Within DFT-r2SCAN, Mg4In3Ga2 in C2/m, No. 12 is found to have a CIELAB lightness of 91, a CIELAB a* (+ red, − green) of -2, a b* (CIELAB color) of -1 and a chroma in the CIE L*a*b* colour space of 2.
Within DFT-r2SCAN, LaY2Cu4Ga2 in C2/m, No. 12 is found to have a cell volume per atom of 19 Å3/atom.
ScTiGa in P4/nmm was studied in DFT-r2SCAN, where its Js equals 0.17 T and its spin polarisation P(EF) equals 0.0 %.
Within r²SCAN+rVV10, Na3SnCl6 in R3 is found to have a Sn-projected spin moment magnitude from a calculation with spin-orbit coupling of 0.26 Bohr magnetons.